Simulation summary

PBE0-D3(BJ)//ωB97X-D3(BJ) run on gas-phase dissociative ionization e⁻ + Zr(OEt)3 → Zr(OEt)2⁺ + OEt + 2 e⁻ (remark: not checked against measurements; a structure keeps a stray imaginary mode) finished: thermochemical threshold at 0 K = 10.58 eV
B2GP-PLYP-D3(BJ)//ωB97X-D3(BJ) run on the gas-phase dissociative electron attachment e⁻ + GeHMe2Cl → GeMe2Cl + H⁻ (remark: not checked against measurements) finished: thermochemical threshold at 0 K = 2.96 eV
CCSD(T)//ωB97X-D3(BJ) run on the gas-phase dissociative ionization e⁻ + SnH2(iPr) → SnH2 + iPr⁺ + 2 e⁻ (remark: not checked against measurements) finished: thermochemical threshold at 0 K = 8.85 eV
ωB97M-V//ωB97X-D3(BJ) run on gas-phase dissociative ionization e⁻ + dmbd → CH3C(CH2)CCH2⁺ + CH3 + 2 e⁻, parent molecule: 2,3-dimethyl-1,3-butadiene finished: thermochemical threshold at 0 K = 11.03 eV
r2SCAN-D4//ωB97X-D3(BJ) run on gas-phase dissociative ionization e⁻ + CuCl(C2Me2) → Cu(C2Me2)⁺ + Cl + 2 e⁻, C2Me2: 2-butyne (remark: not checked against measurements) finished: thermochemical threshold at 0 K = 11.05 eV
B2GP-PLYP-D3(BJ)//ωB97X-D3(BJ) run on polar dissociation of an isolated H3PO3 molecule to PO(OH)2⁺ and H⁻ by electron impact, parent molecule: phosphonic acid (remark: not checked against measurements) finished: thermochemical threshold at 0 K = 11.41 eV
CCSD(T)//ωB97X-D3(BJ) run on the gas-phase dissociative ionization e⁻ + ReO3(OH) → ReO3 + OH⁺ + 2 e⁻ (remark: not checked against measurements; some of this molecule's thresholds have a large triples correction) finished: thermochemical threshold at 0 K = 17.47 eV
B2GP-PLYP-D3(BJ)//ωB97X-D3(BJ) run on the gas-phase dissociative electron attachment e⁻ + InCl3(py) → InCl3⁻ + pyridine, py: pyridine (remark: not checked against measurements) finished: thermochemical threshold at 0 K = -0.92 eV
r2SCAN-D4//ωB97X-D3(BJ) run on gas-phase dissociative ionization e⁻ + Te(NMe2)2 → Te(NMe2)⁺ + NMe2 + 2 e⁻ (remark: not checked against measurements) finished: thermochemical threshold at 0 K = 8.92 eV
PBE0-D3(BJ)//ωB97X-D3(BJ) run on the gas-phase dissociative ionization e⁻ + PH2(NMe2) → PH2 + NMe2⁺ + 2 e⁻ (remark: not checked against measurements; a ground state's spin is unsure; the ion is taken intact, though it has a lower isomer) finished: thermochemical threshold at 0 K = 11.35 eV
CCSD(T)//ωB97X-D3(BJ) run on gas-phase dissociative ionization e⁻ + CF3CH=CHCF3 → CF3CHCH + CF3⁺ + 2 e⁻, parent molecule: (E)-1,1,1,4,4,4-hexafluoro-2-butene finished: thermochemical threshold at 0 K = 13.71 eV
CCSD(T)//ωB97X-D3(BJ) run on gas-phase dissociative ionization e⁻ + GeH2Me2 → GeH2Me + CH3⁺ + 2 e⁻ (remark: not checked against measurements) finished: thermochemical threshold at 0 K = 13.19 eV
PBE0-D3(BJ)//ωB97X-D3(BJ) run on gas-phase dissociative ionization e⁻ + SnEt2 → SnEt⁺ + C2H5 + 2 e⁻ (remark: not checked against measurements) finished: thermochemical threshold at 0 K = 8.78 eV
PBE0-D3(BJ)//ωB97X-D3(BJ) run on gas-phase dissociative electron attachment e⁻ + Zn(allyl)Me → Zn(allyl) + CH3⁻ (remark: not checked against measurements) finished: thermochemical threshold at 0 K = 2.98 eV
r2SCAN-D4//ωB97X-D3(BJ) run on dissociative electron ionisation of an isolated VOF molecule giving neutral VF, O⁺ and 2 outgoing electrons (remark: not checked against measurements) finished: thermochemical threshold at 0 K = 20.14 eV
r2SCAN-D4//ωB97X-D3(BJ) run on gas-phase ion-pair formation e⁻ + ZrF2(NMe2)2 → ZrF2(NMe2)⁺ + NMe2⁻ + e⁻ (remark: not checked against measurements) finished: thermochemical threshold at 0 K = 9.79 eV